We ran DFT-r2SCAN on MoMn4Ir [F-43m, cubic] and found that its net magnetization is 0.00 μB/atom.